We ran r²SCAN+rVV10 on defect stannite ZnIn2Se4 and found that its formation enthalpy is -0.7 eV per atom. When Ca7Ru2O12 (space group R32) is calculated with HSE06, the formation enthalpy is -2.4 eV per atom.